Simulation summary

At the r2SCAN meta-GGA level, the Ta2VIr3Ge3 (031) surface (space group Imm2, No. 44) (remark: may be polar) shows a surface energy per unit area of 2.1 J/m2.
According to r2SCAN meta-GGA, the ZrNb9 (101) surface (space group P4/m, No. 83) has a surface energy per unit area of 2.3 J/m2.
At the DFT (PBEsol) level, the HfZn2Al (001) surface (space group P4/mmm, No. 123) shows a surface energy per unit area of 1.9 J/m2.
At the DFT (PBEsol) level, the Sn2GeTa4O13 (001) surface (space group P1, No. 1) shows a surface energy per unit area of 0.8 J/m2.
At the r2SCAN+rVV10 level, the (21-30) surface of PF3 (space group P63mc) shows a surface energy per unit area of 0.0 J/m2.
According to r2SCAN meta-GGA, the VFe2Al3 (11-22) surface (space group P-3m1, No. 164) has a surface energy per unit area of 2.1 J/m2.
At the r2SCAN+rVV10 level, the Sc2TcAl (110) surface (space group Fm-3m, No. 225) shows a surface energy per unit area of 1.9 J/m2.
At the r2SCAN meta-GGA level, the ZnHf2Zr3Ta2O16 (1-10) surface (space group P1, No. 1) shows a surface energy per unit area of 1.4 J/m2.
At the r2SCAN meta-GGA level, the (110) surface of B2 LaMg (space group Pm-3m) shows a surface energy per unit area of 0.8 J/m2.
According to r2SCAN+rVV10, the Li3SnGe2 (112) surface (space group Cmcm, No. 63) (remark: perhaps lowered by a distortion) has a surface energy per unit area of 0.6 J/m2.
At the r2SCAN+rVV10 level, the (100) surface of LaOsGe3 (space group I4mm) shows a surface energy per unit area of 1.4 J/m2.
At the r2SCAN meta-GGA level, the (112) surface of Sc4Ru2ZnAl (space group P4/mmm) shows a surface energy per unit area of 1.6 J/m2.
At the DFT (PBEsol) level, the Zr3N2 (0001) surface (space group R-3m, No. 166) shows a surface energy per unit area of 2.2 J/m2.
At the r2SCAN+rVV10 level, the Te3Se3 (40-41) surface (space group R3, No. 146) shows a surface energy per unit area of 0.3 J/m2.
At the r2SCAN meta-GGA level, the FeGa (101) surface (space group P4/mmm, No. 123) shows a surface energy per unit area of 1.2 J/m2.
According to r2SCAN meta-GGA, the KSr2V4Si2N11 (001) surface (space group P4bm, No. 100) has a surface energy per unit area of 1.1 J/m2.